Calculated properties

C2SiTh (I-42d, tetragonal) by r2SCAN => volume 14.0 Å³ per atom